1. (101)-oriented alpha-cristobalite SiO₂ with 4.9 Q3 Si-OH surface sites per nm², band of the antisymmetric C-H stretch of CH3 bonded to N (the 2nd highest in wavenumber of 3 such; 3 modes per cell) at the reacting site after the step Hf-O-H* + SiH(NMe2)3 → Hf-O-SiH(NMe2)2* + HNMe2 (earlier: HfCl4 binds at O-H and loses Cl as HCl, then H2O replaces the grafted group's Cl with OH, releasing HCl (three times)), simulation cell of 1.6 nm²: rev-vdW-DF2 (remark: the product may have lower forms) average length of the stretching bonds 1.104 angstrom